PET-OMAD-S (machine-learned potential) gives HfIn₃N₄ in Pm3̄m, cubic a B0 of 184 GPa. SG4 gives CsRbLi₂Te₂ in P4mm, tetragonal a B0 of 17 GPa. optPBE-vdW gives ZrTiPd in P4/nmm, tetragonal (-1.6% biaxial strain in the (001) plane) a N(E) within ~0.2 eV of EF of 0.979 states/eV per atom, an E_strained − E_unstrained of 2.277 meV/atom and an average in-plane stress (tensile positive) of -0.538 GPa. r2SCAN predicts that NiAs-type ScTe (+1.5% uniaxial strain along [11-20]) has a N(E) within ~0.2 eV of EF of 0.787 states/eV per atom. MEAM (force field) gives hcp Ir (+3.6% biaxial strain in the (11-20) plane) an E_strained − E_unstrained of 80.90 meV/atom and an average in-plane stress (tensile positive) of 23.91 GPa. r2SCAN gives TiNi₂ in Cmcm, orthorhombic (+2% uniaxial strain along [010]) a maximum first-shell Ni–neighbour separation r_max of 2.812 Å and a mean transverse normal strain of -0.678 %. PET-MAD-S 1.6 (machine-learned potential) gives Zn₂Pb₃S₃Se₂ in R3̄m, rhombohedral a frequency of the lowest Γ-point optical mode (negative values denote imaginary frequencies) of -26.37 cm-1. PET-OMAD-S (machine-learned potential) gives Zr₂TaRu₆Sn₃ in Cmmm, orthorhombic an E_f of -0.40 eV atom⁻¹. TASK gives HgZn4SSe4 in R3m (+1% biaxial strain in the (10-10) plane) a theoretical minimum direct energy gap of 1.322 eV. r²SCAN+SOC predicts that Ba₂La₄SO₇ in R3m, rhombohedral (+3% biaxial strain in the (0001) plane) has an atomic volume of 22.5 Å^3/atom. r2SCAN gives half-Heusler LiAlSn a theoretical bandgap energy of 0.33 eV. PBEsol gives Al₃Tl₂P₃S₃ in Pm, monoclinic (remark: doubtful) an ε∞ (isotropic average) of 8.594 and a n_avg (long-wavelength limit, mean over directions) of 2.932.